{"formula": "LiTi3N4", "sg": "Cmmm", "xc": "DFT (r2SCAN)", "minimum optical phonon frequency at q = 0 [cm^-1]": 119, "maximum zone-center phonon frequency without the nonanalytic correction [cm^-1]": 687}
{"formula": "Fe2GeO5", "sg": "P-1", "xc": "r2SCAN+U", "minimum optical phonon frequency at q = 0 [cm^-1]": 102}